Q: What does r²SCAN+rVV10 give for P63/mmc AgAlO2(11-20) on R-3m RbSmSe2(10-14)?
A: The ideal work of separation is 0.774 J m⁻², the shortest distance across the interface is 2.16 Å and the interfacial dipole energy is -0.128 eV.

Task: estimate the r²SCAN+rVV10 result for a film of Cmcm HfSi2(010) on P2/c Lu2WO6(101) (remark: this method failed a lab check: work of separation).
Answer: ideal work of separation 2.57 J m⁻²

Q: What does r²SCAN+rVV10 give for a film of Pnna BiNbO4(110) on Pnma SrCaSn(101)?
A: The ideal work of separation is 2.19 J m⁻², the shortest distance across the interface is 2.18 Å and the interfacial dipole energy is 1.25 eV.

Q: What does r²SCAN+rVV10 give for a film of P-6m2 MoC(11-20) on R-3c Al2O3(01-12) (remark: this method failed a lab check: work of separation)?
A: The ideal work of separation is 1.37 J m⁻².